Computed values

| compound | space group | functional | remark | ratio of the lattice thermal conductivity in r2SCAN+U at 300 K in the best direction to that in the worst | lattice thermal conductivity in r2SCAN+U at 300 K in the worst direction [W/(m K)] | mean lattice thermal conductivity at 300 K by the Boltzmann equation in r2SCAN+U [W/(m K)] |
|---|---|---|---|---|---|---|
| triclinic Co2O10P3 | P-1 | Boltzmann equation in r²SCAN+U | without scattering by spins | 1.69 | 0.95 | 1.25 |
| tetragonal AlCoMg30O32 | P4/mmm | Boltzmann equation in r²SCAN+U | without scattering by spins | 1.02 | 25.05 | 25.23 |
| monoclinic Li4NiO7Si2 | Cc | Boltzmann equation in r²SCAN+U | without scattering by spins | 1.4 | 3.34 | 3.98 |
| Pr2MnTiO6 | P21/c | Boltzmann equation in r²SCAN+U | without scattering by spins | 1.35 | 3.35 | 4.03 |